{"compound": "triclinic CuInSi4P4", "space_group": "P1, triclinic", "system": "(1 -1 0) face", "method": "r²SCAN", "remark": "may be polar", "surface energy per unit area [J/m^2]": 1.09}
{"compound": "orthorhombic SrCa2Be2ZnSi3", "space_group": "Cmcm, orthorhombic", "system": "(0 1 1) face", "method": "DFT-LDA", "surface energy per unit area [J/m^2]": 1.15}
{"compound": "orthorhombic Zr3AlGe2Si3", "space_group": "Fdd2, orthorhombic", "system": "(0 1 0) face", "method": "r²SCAN", "surface energy per unit area [J/m^2]": 1.48}
{"compound": "La2RuVO6", "space_group": "P21/c", "system": "(112) surface", "method": "r²SCAN", "surface energy per unit area [J/m^2]": 1.35}
{"compound": "FeSi-type OsSi", "space_group": "P213", "system": "(100) surface", "method": "r²SCAN", "surface energy per unit area [J/m^2]": 2.41}
{"compound": "rhombohedral SbSiTe3", "space_group": "R-3, rhombohedral", "system": "(0001) face", "method": "r²SCAN+D4", "surface energy per unit area [J/m^2]": 0.12}
{"compound": "Sr5Cu12GeSi6Se24", "space_group": "C2", "system": "(130) surface", "method": "r²SCAN", "surface energy per unit area [J/m^2]": 0.34}
{"compound": "thortveitite-type Sc2Ge2O7", "space_group": "C2/m", "system": "(20-1) surface", "method": "r²SCAN", "surface energy per unit area [J/m^2]": 1.10}
{"compound": "Mo3Ir", "space_group": "Pm-3n", "system": "(211) surface", "method": "r²SCAN", "surface energy per unit area [J/m^2]": 2.96}
{"compound": "tetragonal B2SO6", "space_group": "I-42m, tetragonal", "system": "(1 0 1) face", "method": "r²SCAN+rVV10", "surface energy per unit area [J/m^2]": 0.11}
{"compound": "cubic TlBaBiTeO6", "space_group": "F-43m, cubic", "system": "(1 1 0) face", "method": "r²SCAN+rVV10", "surface energy per unit area [J/m^2]": 0.78}
{"compound": "Be2SnSiAs4", "space_group": "Pc", "system": "(010) surface", "method": "r²SCAN", "surface energy per unit area [J/m^2]": 0.72}
{"compound": "orthorhombic CuSiB6", "space_group": "Cmce, orthorhombic", "system": "(0 1 0) face", "method": "r²SCAN", "remark": "may be polar", "surface energy per unit area [J/m^2]": 1.87}
{"compound": "Th2CAs", "space_group": "P63/mmc", "system": "(10-10) surface", "method": "r²SCAN+rVV10", "surface energy per unit area [J/m^2]": 1.21}
{"compound": "monoclinic CrMnSi2", "space_group": "P2_1, monoclinic", "system": "(0 1 1) face", "method": "r²SCAN+rVV10", "surface energy per unit area [J/m^2]": 2.31}
{"compound": "triclinic SbAs7O20", "space_group": "P1, triclinic", "system": "(0 1 -2) face", "method": "r²SCAN+rVV10", "remark": "may be polar", "surface energy per unit area [J/m^2]": 1.37}
{"compound": "monoclinic TlAg47S24", "space_group": "P2/m, monoclinic", "system": "(1 0 1) face", "method": "r²SCAN", "surface energy per unit area [J/m^2]": 0.28}
{"compound": "tetragonal Lu2O(CO3)2", "space_group": "P4_2/m, tetragonal", "system": "(1 0 1) face", "method": "r²SCAN+rVV10", "surface energy per unit area [J/m^2]": 0.61}
{"compound": "monoclinic Zn19Hf20N40", "space_group": "Cm, monoclinic", "system": "(0 2 1) face", "method": "r²SCAN", "surface energy per unit area [J/m^2]": 1.50}
{"compound": "trigonal SrCa2P2", "space_group": "P-3m1, trigonal", "system": "(10-11) face", "method": "r²SCAN", "surface energy per unit area [J/m^2]": 0.57}
{"compound": "Hf5TiC6", "space_group": "P4/mmm", "system": "(111) surface", "method": "r²SCAN", "surface energy per unit area [J/m^2]": 2.18}
{"compound": "Ba3Mg2Sn3", "space_group": "Cmcm", "system": "(010) surface", "method": "r²SCAN", "surface energy per unit area [J/m^2]": 0.28}
{"compound": "monoclinic La15TcO15Se4S8F", "space_group": "Pm, monoclinic", "system": "(2 0 3) face", "method": "r²SCAN", "remark": "may be polar", "surface energy per unit area [J/m^2]": 0.74}
{"compound": "C16 Zr2Ni", "space_group": "I4/mcm", "system": "(332) surface, no spin", "method": "r²SCAN", "surface energy per unit area [J/m^2]": 1.92}